First-principles data

| Crystal | Symmetry | System | Functional | Remark | Result |
|---|---|---|---|---|---|
| cubic Si (silicon) | Fd-3m | Si-site Re at a perfect (undissociated) screw dislocation, Burgers vector 1/2⟨110⟩, line along ⟨110⟩, core structure: glide set, reconstructed with a double period, one defect per 15.4 Å of line | HSE06 on r²SCAN geometries | not checked against measurements | most stable charge state (at the core, Fermi level at mid-gap) -1 e; most stable charge state (in the bulk, Fermi level at mid-gap) -1 e; transition level above the bulk valence band (0/-1, at the core) 0.45 eV; transition level above the bulk valence band (0/-1, in the bulk) 0.48 eV |
| a-InGaZnO (In:Ga:Zn = 1:2:1) | - | O atom (bonded to 2 In and 2 Zn; 3.32 Å from the defect) at an O vacancy (charge 0; the missing O was bonded to 1 In and 2 Ga; nearest metals Ga at 1.5 Å, Ga at 1.8 Å, In at 2.9 Å, In at 2.9 Å and Zn at 3.2 Å) | LAK on r²SCAN geometries | such values missed their lab check; a learned potential made the glass | quadrupole coupling C_Q of ¹⁷O -1.88 MHz |
| HfO2/SiO2 on (001) Si0.5Ge0.5 coherently strained to silicon | - | O atom (bonded to 2 Si at 1.65 to 1.66 Å with an angle of 142°; 2.1 Å from the defect's centre; 0.1 Å into the Si0.5Ge0.5 from the Si0.5Ge0.5/SiO2 interface at the channel's upper face) at a Si dangling bond (backed by one Ge, one O and one Si) with added F (charge 0; 0.2 Å into the Si0.5Ge0.5 from the Si0.5Ge0.5/SiO2 interface at the channel's upper face) in a stack | PBEsol ΔSCF on HSE06 geometries | atoms' shifts narrowly missed their lab check; one small model of the interface; the alloy is an ordered stand-in | core-level O 1s binding-energy shift (relative to the same atom without the defect) 0.15 eV; initial-state part of the O 1s shift (relative to the same atom without the defect) 0.15 eV; final-state (screening) part of the O 1s shift (relative to the same atom without the defect) 0.00 eV |
| hydroxylated α-cristobalite SiO2(101) (single silanols, 4.9 OH/nm²) | - | band of the bend of OH bonded to Al and Si (one mode per cell) at the reacting site before the step Al-O-H* + Hf(NMe2)4 → Al-O-Hf(NMe2)3* + HNMe2 (earlier: AlMe3 monomer binds at O-H and loses Me as CH4, then H2O replaces the grafted group's Me with OH, releasing CH4 (twice)), 1.6 nm² cell | rev-vdW-DF2 | such values missed their lab check in r2SCAN+rVV10 | harmonic wavenumber 1141 cm-1 |
| perovskite-type BaTiO3 in which sodium replaces 2 of the barium atoms and niobium replaces 2 of the titanium atoms in 8 formula units | - | one quasi-random cell, stress-free | HSE06 on r²SCAN+rVV10 geometries | not checked against measurements | energy relative to 0.75 perovskite BaTiO3 + 0.25 perovskite NaNbO3 60.7 meV per formula unit |
| shorted MIM capacitor with a wurtzite AlN(0001) dielectric and Pt(111) electrodes | - | 8 cation planes thick, fcc Pt strained to fit the film, abrupt single-domain model, with 1/3 N added for each outermost cation at its top interface | PBEsol with a finer k-mesh on r²SCAN+rVV10 geometries | not checked against measurements; an electrode reconstructed | energy difference between the polarities (polarized up minus down) 0.14 J/m² |
| exchange reaction SiHCl3(g) + Ga(CH3)3(g) → SiCl3CH3(g) + GaH(CH3)2(g) | - | - | transition-state theory with Eckart tunneling on CCSD(T)//ωB97X-D3(BJ) | not checked against measurements; its basis overbinds saddles with such heavy atoms, so the barrier is probably too low | log10 of the rate constant in cm³ molecule⁻¹ s⁻¹ (100 °C, high-pressure limit) -29.8; log10 of the rate constant in cm³ molecule⁻¹ s⁻¹ (200 °C, high-pressure limit) -26.7; log10 of the rate constant in cm³ molecule⁻¹ s⁻¹ (300 °C, high-pressure limit) -24.7; log10 of the rate constant in cm³ molecule⁻¹ s⁻¹ (400 °C, high-pressure limit) -23.3 |
| sphalerite-type cadmium telluride | - | complex of a tellurium monovacancy and a cadmium monovacancy (V_Te–V_Cd), in its lowest form at each charge | HSE06 | not checked against measurements | relaxation volume (charge 0) -2.1 Å³; slope of the formation energy with tensile biaxial strain in the (001) plane (charge 0) 4 meV/%; slope of the formation energy with tensile strain under uniaxial stress along [110] (charge 0, minimum over orientations) -3 meV/%; slope of the formation energy with tensile strain under uniaxial stress along [110] (charge 0, maximum over orientations) 6 meV/% |
| product complex of the gas-phase ligand exchange Rh(hfac)(CO)2 + AlCl3 → RhCl(CO)2 + Al(hfac)Cl2 | - | singlet; hfac: hexafluoroacetylacetonate | ωB97M-V//ωB97X-D3(BJ) | not checked against measurements | enthalpy at 298 K relative to the separated reactants -158.4 kJ/mol |
| Si-H bond cleavage in Si(SiH3)3-H (Si cluster model) by aqueous F⁻ | - | 4 further explicit waters, etchant at 1 mol/L, an alternative to the lowest path found, direct path with no adduct | ωB97M-V/SMD//B3LYP-D4 | this method missed its lab check | Gibbs energy barrier at 25 °C (largest rise from the reactants or any minimum reached first) 134.1 kJ/mol |
| amorphous Hf2Si2O5N2 | - | reaction Si-N + HCl → Si-Cl + H-N of one molecule with one Si-N bond, at one 1.75 Å bond picked for a low transition state, with the attacked Si bonded to 2 O and 2 N, and the leaving N to 3 Si at angles of 110° and 120° to the bond | PBE0-D3(BJ) on r²SCAN+rVV10 geometries | not checked against measurements; a learned potential made the glass; other bonds change too; the search is unsure in glasses with a metal | energy of the molecule beside the bond before it reacts (relative to the free gas and the empty glass) 0.82 eV |
| a-InGaZnO (In:Ga:Zn = 5:1:6) | - | O atom (bonded to 1 In, 1 Ga and 1 Zn; 1.81 Å from the defect) at interstitial H (charge -1; as a hydroxyl; nearest metals Zn at 2.6 Å, In at 2.7 Å, Ga at 2.8 Å, Zn at 2.8 Å and In at 2.8 Å) | LAK on r²SCAN geometries | such values missed their lab check; a learned potential made the glass; it may ionize in a larger cell; metals trap two of the electrons, and in HSE06 such forms are almost never as stable as charge +1 | quadrupole coupling C_Q of ¹⁷O 3.62 MHz |
| InAlP2 (P-4m2) with a substitutional Be concentration of 6.8×10²⁰/cm³ (6.25% of Al lattice sites) | - | ordered alloy, periodic array of neutral dopants, at the undoped r2SCAN lattice, no spin-orbit coupling | TASK on r²SCAN geometries | not checked against measurements | energy of the conduction valley at 0.21 of the way from Γ to Z relative to the band edge (undoped host) 0.108 eV; change on doping in the energy of the conduction valley at 0.21 of the way from Γ to Z relative to the band edge -0.015 eV; energy of the conduction valley at R relative to the band edge (undoped host) 0.103 eV; change on doping in the energy of the conduction valley at R relative to the band edge -0.039 eV |
| tetragonal IrO2 (iridium oxide) | P4_2/mnm | beryllium substituting for oxygen (Be_O), rich limits set by the pure elements or spontaneous vacancies, ignoring other compounds | r2SCAN | not checked against measurements | solution energy (Ir-rich, Be from bulk Be) 0.38 eV; solution energy (O-rich, Be from bulk Be) 1.81 eV |
| substitutional Al at the Σ5(310)[001] symmetric tilt grain boundary in fcc Cu | - | one Al atom per 0.20 nm² of boundary, pulled along its normal at 0 K with the lateral lattice held, 40-site bicrystal 3.6 Å across at its narrowest with boundaries 12 Å apart, strain counted from the clean bicrystal's length | r2SCAN | - | distance between the Al-Cu neighbours that the load stretches most (at the highest stress) 4.30 Å; radius of the largest void, to the nearest nucleus (at the highest stress) 2.3 Å; largest lateral slip between neighbouring atoms (at the highest stress) 0.7 Å |
| hydroxylated α-Al2O3(0001) surface with 15.3 bridging OH groups per nm² | - | surface O atom (bonded to H and 2 Al, and to Sn of the adsorbate; donating 2 H bonds to O; level with the adsorbate-free surface's top heavy atom) beside intact adsorbed SnCl2, coverage 0.73 per nm² | HSE06 ΔSCF on r²SCAN+rVV10 geometries | its lab check passed, but had no case like this | core-level O 1s binding energy (from the vacuum level of the adsorbate-free surface, calibrated to one measured line) 536.05 eV; core-level O 1s binding-energy shift (relative to the substrate's own line) 1.89 eV |
| InP (F-43m) with Sb on 3.12% of the P sites (6.1×10²⁰ cm⁻³) | - | periodic array of neutral dopants, at the undoped r2SCAN+rVV10 lattice, no spin-orbit coupling | r2SCAN | not checked against measurements | number of free carriers per dopant in the host's bands 0.00 |
| aqueous-phase conversion of [Fe(C2H8N2)2(H2O)2]³⁺ to [Fe(C2H8N2)3]³⁺ by uptake of neutral C2H8N2 and loss of 2 H2O | - | ligand, in any protonation state: ethylenediamine | ωB97M-V/C-PCM//B3LYP-D4 with no outer waters | the same calculation in ωB97M-V/SMD missed its lab check | log10 of the binding constant at 25 °C 22.1 |
| N vacancy near the interface of a Si3N4 layer on the polar faces of Al0.25Ga0.75N | - | 2.3 Å into the amorphous Si3N4 from interface 2, the N face, (000-1), of Al0.25Ga0.75N against Si3N4, total charge +2, reaction: H in the N vacancy → the vacancy + H on a nearby anion | r2SCAN | one path at one site in one model; only H's modes are counted; not checked against measurements | zero-point correction to the forward barrier (with hydrogen) -0.073 eV; zero-point correction to the forward barrier (with deuterium) -0.052 eV; zero-point correction to the reverse barrier (with hydrogen) -0.152 eV; zero-point correction to the reverse barrier (with deuterium) -0.107 eV; zero-point correction to the reaction energy (with hydrogen) 0.078 eV; zero-point correction to the reaction energy (with deuterium) 0.055 eV |
| solution-phase reaction H2O + GeF(OH)(GeH3)2 → GeH4 + GeF(OH)2(GeH3) (solvent: water) | - | undissociated molecules at 1 mol/L in pure water, no explicit solvent | DLPNO-CCSD(T)/CBS//B3LYP-D4 plus ωB97M-V/SMD solvation | checked against only a few measurements | Gibbs energy of reaction at 25 °C -19.8 kJ/mol |
| gas-phase dissociative electron attachment e⁻ + P(NEt2)2(OH) → P(NEt2)2 + OH⁻ | - | - | ωB97M-V//ωB97X-D3(BJ) | not checked against measurements | thermochemical threshold energy at 0 K 2.46 eV |
| clean RuAl(110) | - | ordered monolayer of the phosphonic acid C8H19O3P (R-PO(OH)2 → RPO3H* + ½ H2, R = octyl), 3.19 molecules per nm², 2 per cell | optB88-vdW on rev-vdW-DF2 geometries | not checked against measurements; r2SCAN+rVV10's magnetism here may be an artefact | reaction energy per molecule (from the uncoated surface and the gas, negative if favourable) -2.95 eV |
| uncovered (100) face of Si0.5Ge0.5, reconstructed into asymmetric dimers with primitive (2×2) periodicity | - | intact adsorbed NH3, coverage 0.82 per nm² | r²SCAN on r²SCAN+rVV10 geometries | one random arrangement of the alloy | shift of the vacuum level by the adsorbate (relative to the adsorbate-free surface) -0.78 eV |
| Si dangling bond with mixed back-bonding (two C, one N) near nitrided-SiO2-covered 4H-SiC(11-20) | - | 0.6 Å into the 4H-SiC from interface 1, total charge 0, reaction: Si• + H2O → Si-OH + H | r2SCAN | one path at one site in one model; the bonds that change differ from those named; the reactants have a lower arrangement; only H's modes are counted; not checked against measurements | zero-point correction to the forward barrier (with hydrogen) -0.239 eV; zero-point correction to the forward barrier (with deuterium) -0.169 eV; zero-point correction to the reverse barrier (with hydrogen) 0.001 eV; zero-point correction to the reverse barrier (with deuterium) 0.001 eV; zero-point correction to the reaction energy (with hydrogen) -0.241 eV; zero-point correction to the reaction energy (with deuterium) -0.170 eV |